[r2SCAN] Mo3S4(10-11) [R-3], terminated by S over MoS: work function = 5.3 eV
[r2SCAN] CaAl4 [I4/mmm], (101) surface, ending in Ca over Al: work function = 2.6 eV